Simulation summary

## gas-phase reaction Al(CH3)2F → Al(CH3)2 + F
r2SCAN+rVV10//PBE0-D3(BJ) results
remark: not checked against measurements
reaction enthalpy at 298 K: 663.3 kJ/mol